First-principles data

We ran r²SCAN+D4 on F incorporated on the O sublattice (F(O)) (site 4 of 4) in LaBiO₄ (space group No. 14) (1/16 substitution) and found that its energy of substitution is -1.52 eV. When Ti incorporated on the Fe sublattice (Ti(Fe)) in Heusler FeCo₂Ge (space group No. 225) (1/8 substitution) is calculated with r2SCAN, the energy of substitution is -0.90 eV. When Pb incorporated on the Al sublattice (Pb(Al)) (site 2 of 2) in Ga₃Al₂P₂As₃ (space group No. 8) (1/6 substitution) is calculated with mBEEF (remark: doubtful: it includes the strain energy of another functional's geometry), the energy of substitution is 2.68 eV. We ran PET-MAD-S 1.6 (machine-learned potential) on Ga substituting for In in TaNbIn (space group I4mm) (1 in 9) and found that its energy of substitution is -0.45 eV. When Sn substituting for Sb in Sr4Bi2Sb (space group I-42d) (1 in 4) is calculated with vdW-DF3-opt1 (remark: doubtful: it includes the strain energy of another functional's geometry), the energy of substitution is 1.26 eV. We ran HSE06 on Ba incorporated on the Ca sublattice (Ba(Ca)) in calcium fluoride (space group No. 62) (1/8 substitution) (remark: doubtful: it includes the strain energy of another functional's geometry) and found that its energy of substitution is 0.55 eV. When Ag incorporated on the Cu sublattice (Ag(Cu)) in rhombohedral LaCuO₃ (1/8 substitution) is calculated with PET-OMAD-S (machine-learned potential), the energy of substitution is 1.33 eV. We ran HSE06 on Pb substituting for Sb in CdSb2 (space group P-3m1) (1 in 18) (remark: doubtful: it includes the strain energy of another functional's geometry) and found that its energy of substitution is -0.03 eV.